Formula, Symmetry, Case, Theory, Remark, Result
Ti2IrCuSn2, I-42d, (211) surface, r2SCAN meta-GGA, may be polar, surface formation energy 1.89 J m⁻²
Ti4Re3HgBi, I4mm, -, r²SCAN+rVV10, -, enthalpy of formation -0.30 eV atom⁻¹
tetragonal TlPbOBr, No. 129, -, HSE06+D3, -, enthalpy of formation -0.91 eV atom⁻¹
"Al2O3: α-Al2O3 with 1 C, 1 N and 1 O added, and 2 Al removed, in charge state −1, structure c38fe3", -, -, PBEsol, -, energy relative to the starting structure -1.92 eV